DFT results

r2SCAN+rVV10 run on cubic Sr3BiN(110) on top of monoclinic ZrSe3(001) finished: work of separation = 0.84 J/m2, closest atomic contact across the interface = 3.09 Å, dipole-induced potential shift at the interface = -3.02 eV